First-principles data

| formula | case | theory | remark | result |
|---|---|---|---|---|
| interstitial H near the interfaces of HfO2 on an interfacial SiO2 layer on Si(001) | d = 1.6 Å into a-SiO2 from interface #1, Si(001) (upper face)/SiO2, CN = 1 (to Si) for q = +1, CN = 1 (to Si) for q = -1 | HSE06 hybrid DFT | one site in one model | integrated spin density in charge state +1 0.00 μ_B; d_min of the H atom (bond to Si, q = +1) 1.474 Å; IAO charge of the H atom, charge state +1 -0.14 e |
| non-crystalline Ta2O5 | one Ar atom, most stable site in a single supercell, center 2.35 Å from the nearest unperturbed host atom, shortest guest–host distance d(Ar–O) = 2.63 Å | r2SCAN+rVV10 | not checked against measurements; a learned potential made the glass | solution energy E_sol (gas-phase reference, negative = bound) 0.64 eV; zero-point vibrational energy (ZPVE) correction to the solution energy 0.03 eV |
| formation of [Zr(OH)3(H2O)3]⁺(aq) from [Zr(OH)2(H2O)6]²⁺(aq) with release of H⁺ and 2 H2O into solution | - | DLPNO-CCSD(T)/CBS//B3LYP-D4 plus ωB97M-V/SMD solvation with no outer waters and a literature proton hydration energy | the same calculation in ωB97M-V/SMD missed its lab check; the method's mean absolute error on like measurements is 4.4 log units | ionisation constant pKa at 25 °C -4.4 |
| SiH2 adsorbed on Mo(110) | - | RPBE//rev-vdW-DF2 | the same calculation in rev-vdW-DF2 missed its lab check | E_f (vs. SiH4(g), H2(g)) -1.41 eV |
| reaction W(CO)2(g) + e⁻ → W(CO)(g) + CO⁺(g) + 2e⁻ | - | ωB97M-V//ωB97X-D3(BJ) | not checked against measurements; a ground state's spin is unsure | thermodynamic threshold energy at 0 K 16.23 eV |
| fluorinated monoclinic HfO2(-111), with 18.3 F per nm² | intact adsorbed MoO2Cl2, coverage 0.76 per nm² | r2SCAN on r2SCAN+rVV10 geometries | the surface is metastable, as it has a lower form; a bond of the surface opens | vacuum level (VL) shift due to the adsorbate, referenced to the adsorbate-free surface -0.57 eV |
| sapphire (aluminum oxide) | Ge-on-Al substitution, 0 charge state, S = 1/2, symmetry close to C3 | HSE06 hybrid DFT | this charge is never the stable one | summed spin population Σρ(Al) 0.02 electrons; summed spin population Σρ(Ge) 0.39 electrons; summed spin population Σρ(O) 0.59 electrons |
| AlMe2Cl adsorbed on bare 4H-SiC(11-20) | adsorbed as the whole molecule, 0.93 per square nanometre | rev-vdW-DF2//r2SCAN+rVV10 | the same calculation in r2SCAN+rVV10 missed its lab check; counts from the monomer, though the vapour can be largely dimers | ΔE_ads (negative means binding) -3.13 eV |